DFT results

When AuMnHf₂ (P4/mmm) is calculated with GGA-PBEsol, the elastic-constant Debye temperature TD is 234.9 K. When PbTiSr₂O₆ (C2/m) is calculated with HISS, the elastic-constant Debye temperature TD is 465.2 K. When ZnTaVO6 (P1) is calculated with HSE, the elastic-constant Debye temperature TD is 298.2 K. We ran PET-OMAD-S (machine-learned potential) on Ga2AlAsS3 (Cm) and found that its elastic-constant Debye temperature TD is 294.8 K. We ran rev-vdW-DF2 on SnAg₂Se₃ (Imm2) and found that its elastic-constant Debye temperature TD is 148.1 K. When Cu₂V (P6/mmm) is calculated with GGA-PBEsol, the elastic-constant Debye temperature TD is 477.2 K. When In₂Al₂As₃Bi (Pmm2) is calculated with GGA-PBEsol, the elastic-constant Debye temperature TD is 244.0 K. We ran GGA-PBEsol on MgZn4SSe4 (I-4m2) and found that its elastic-constant Debye temperature TD is 274.6 K. When K2Mg3GeP4 (C222) is calculated with GGA-PBEsol, the elastic-constant Debye temperature TD is 272.4 K. We ran GGA-PBEsol on GaInSc₅N₇ (R3m) and found that its elastic-constant Debye temperature TD is 708.9 K. We ran HSE on SnRuBa₂O₆ (P4/mmm) (remark: doubtful) and found that its elastic-constant Debye temperature TD is 490.4 K. When Ru₂GeZn (P4/mmm) is calculated with GGA-PBEsol, the elastic-constant Debye temperature TD is 422.6 K. When GaNi₂Mg (P4/mmm) is calculated with GGA-PBEsol, the elastic-constant Debye temperature TD is 397.1 K. We ran HSE on AlCuNi (Cmcm) and found that its elastic-constant Debye temperature TD is 458.6 K. When GaFeIrSc (F4̄3m) is calculated with GGA-PBEsol, the elastic-constant Debye temperature TD is 369.6 K. We ran GGA-PBEsol on Ba₃Na₃AsSb₂ (P6̄2m) and found that its elastic-constant Debye temperature TD is 216.1 K.